Simulation summary

r2SCAN+rVV10 run on triclinic AuGa15Se40 (No. 1) finished: B0 = 19 GPa
r2SCAN meta-GGA run on triclinic Y7HfSi8O28 (No. 1) finished: B0 = 146 GPa
r2SCAN+rVV10 run on tetragonal barium disulfide (BaS2) (No. 140) finished: B0 = 49 GPa
r2SCAN meta-GGA run on cubic Sr6ZrO8 (No. 225) finished: B0 = 93 GPa